DFT results

Cu adatom (single) on Cu(111), top layer Cu_3Mn in composition
functional: RPBE
remark: not checked against measurements; the added element's arrangement is assumed
hopping diffusion barrier in the easiest direction: 0.225 eV